Simulation summary

An O atom (bonded to 2 Ga and 1 Zn at 1.83 to 1.94 Å) in amorphous InGaZnO4 (defect-free, quenched sample 5) was studied in LAK on r²SCAN geometries (remark: such values missed their lab check; a learned potential made the glass), where its ¹⁷O quadrupole coupling constant (C_Q) equals 4.77 MHz.